DFT results

r2SCAN predicts that an O atom (bonded to 2 In and 2 Zn; 2.87 Å from the defect) at interstitial H (charge -1; as a hydroxyl; nearest metals Zn at 2.6 Å, In at 2.7 Å, In at 2.7 Å, In at 2.7 Å and In at 2.9 Å) in InGaZnO4 (amorphous, quench rate = 270 K/ps) (remark: not checked against measurements; a learned potential made the glass; it may ionize in a larger cell; metals trap two of the electrons, and in HSE06 such forms are almost never as stable as charge +1; without the cell's charged background, about 0.2 eV higher per unit of positive charge; with the core hole its sign may differ) has an O 1s binding energy shift in the initial-state approximation, relative to the O mean in the pristine film of -0.08 eV and an initial-state ΔBE(O 1s) vs. the same atom without the defect of -0.01 eV.